Computed values

1. SnHf₂, thin film exposing the (001) face, thickness ~14 Å, Zr replacing the outermost Hf atoms: PBEsol average nearest-neighbour interatomic distance 2.997 angstrom, height difference Δz between the highest and lowest atoms 12.55 angstrom, first-neighbor distance from a substitutional site to the film's host atoms 2.986 angstrom
2. AlRh₂Nb in P4/mmm, tetragonal, (1 1 0) surface plane, 8.1 Å thick film: r²SCAN average nearest-neighbour interatomic distance 2.587 angstrom, film thickness t from the outermost nuclear positions 6.377 angstrom, shortest interatomic contact 2.518 angstrom
3. Ti₃Zr₂Si₄ in P2₁/c, monoclinic, (0 1 0) surface plane, 6.8 Å thick film: r²SCAN average nearest-neighbour interatomic distance 2.543 angstrom, film thickness t from the outermost nuclear positions 5.633 angstrom, shortest interatomic contact 2.417 angstrom
4. InZn₂Ba₄ in R-3m, rhombohedral, (0001) surface plane, 9.3 Å thick film: r²SCAN average nearest-neighbour interatomic distance 3.533 angstrom, film thickness t from the outermost nuclear positions 7.165 angstrom, shortest interatomic contact 3.498 angstrom
5. SrNbNO2 in I4cm, (100) surface, 8.3 Å film: HSE06 average nearest-neighbour interatomic distance 2.006 angstrom, film thickness t from the outermost nuclear positions 7.475 angstrom, shortest interatomic contact 1.804 angstrom
6. RbCrSe2 in P-3m1, (11-20) surface, 5.7 Å film: r²SCAN average nearest-neighbour interatomic distance 2.678 angstrom, film thickness t from the outermost nuclear positions 5.053 angstrom, shortest interatomic contact 2.432 angstrom
7. 1T'-WTe2 in P21/m, sheet, 4 layers: r2SCAN+D3(BJ) average nearest-neighbour interatomic distance 2.742 angstrom, height difference Δz between the highest and lowest atoms 25.62 angstrom, average layer-to-layer distance 7.157 angstrom
8. La3Zn2Al, (110) film, about 13 Å thick, with Cd for the outermost Al: PBEsol average nearest-neighbour interatomic distance 3.133 angstrom, height difference Δz between the highest and lowest atoms 10.36 angstrom, first-neighbor distance from a substitutional site to the film's host atoms 3.251 angstrom
9. BiCdSb in P3m1, trigonal, (11-20) surface plane, 12.8 Å thick film: PBEsol average nearest-neighbour interatomic distance 2.948 angstrom, film thickness t from the outermost nuclear positions 10.88 angstrom, shortest interatomic contact 2.877 angstrom
10. NiTiSrAs₂ in I-4m2, tetragonal, (1 0 0) surface plane, 3.9 Å thick film: r²SCAN average nearest-neighbour interatomic distance 2.501 angstrom, film thickness t from the outermost nuclear positions 4.944 angstrom, shortest interatomic contact 2.353 angstrom
11. IrRu in Pmma, orthorhombic, (0 0 1) surface plane, 9.4 Å thick film: r²SCAN average nearest-neighbour interatomic distance 2.629 angstrom, film thickness t from the outermost nuclear positions 7.568 angstrom, shortest interatomic contact 2.619 angstrom
12. Lu₂Te₃ (lutetium sesquitelluride) in R-3, rhombohedral, (11-20) surface plane, 7.3 Å thick film: HSE06 average nearest-neighbour interatomic distance 2.917 angstrom, film thickness t from the outermost nuclear positions 5.597 angstrom, shortest interatomic contact 2.889 angstrom